DFT results

Q: What does PBEsol give for Si: silicon with 1 P and 2 Sb added, and 4 Si removed, in charge state +2, structure 561e14?
A: The energy from the start is 0.06 eV.